Computed values

According to PBEsol, a Sr dopant on a Ba site (SrBa) in Ba2OsInO6 (Fm-3m, no. 225) (1-in-8 replacement) (remark: not the ground state) has a net spin moment of the cell of 12 μB and a largest spin moment on one atom of 1.482 μB.
At the PBEsol+D3(BJ) level, ordered MgS0.5Se0.5 (I-42d, no. 122) shows a volume of 23.6 Å³ per atom.
According to PBEsol, the CoPdNi2 (100) surface (I-4m2, no. 119) (5.4 Å thick) has a net magnetic moment of 0.93 μB per atom.
According to HSE06, a Se dopant on a Te site (SeTe) (site 1 of 3) in Sc4SiTe3 (P2/c, no. 13) (1-in-12 replacement) (remark: doubtful: it includes the strain energy of another functional's geometry) has a substitution energy of -0.89 eV.
According to HSE06+D3, a 2D slab of BiSe2 (C2/m, no. 12) (N = 3 layers) has an electron affinity of 3.80 eV.
According to HSE12, the (10-10) surface of Sc3RhGa3Si2 (P-62m) (22.6 Å film) has a calculated band gap of 0.00 eV.
At the r2SCAN level, Cu substituting for Si in CdSiP2 (I-42d) (1 in 10) (remark: doubtful) shows a substitution energy of 2.51 eV.
According to PBEsol, the (110) surface of FeBiO4 (I41md) (4.8 Å film) has a largest spin moment on one atom of 1.967 μB.
At the r2SCAN+rVV10 level, a W dopant on a Hf site (WHf) (site 2 of 2) in Hf3Ta4C7 (P-1, no. 2) (1-in-6 replacement) shows a density of states within about 0.4 eV of the Fermi level of 0.274 states/eV per atom.
According to EAM (force field), the (110) surface of Ti2CoCu (P4mm) (6.4 Å film) has a surface energy of 1.60 J/m².
According to PET-MAD-S 1.6 (machine-learned potential), the neutral Mg vacancy (VMg) in MgPtAl (Pnma, no. 62) (24-atom cell, μi = μi(pure element)) has a formation energy of 2.30 eV.
According to PBEsol, a (100)-oriented film of CsBi2F7 (~7 Å thick, indexed on the ordered crystal's axes, outermost F replaced by Cl) has a mean distance to the nearest neighbour of 2.429 Å, a height between the outermost atoms of 7.650 Å and a distance from a replaced site to the nearest atom of the rest of the film of 2.552 Å.
According to r2SCAN, the (11-20) surface of Fe3CoNi3 (R3m) (3.7 Å film) has a net magnetic moment of 1.93 μB per atom.
According to r2SCAN, Y6PdBi2 (P-62m) has a formation energy of -0.72 eV per atom.
At the r2SCAN level, the neutral Ge vacancy (VGe) (next to 8 Nb and 2 W) in Nb4WGe3 (C2/c, no. 15) (periodic cell with 32 atoms) shows a mean outward shift of the defect site's first shell of neighbours of -0.043 Å and a largest shift of a host atom of 0.175 Å.
At the r2SCAN+D3(BJ)-ATM level, Ir substituting for Cd in Cd2SnO4 (Pbam) (1 in 8) shows a calculated widest gap near the Fermi level of 0.876 eV and a calculated gap between filled and empty levels of 0.000 eV.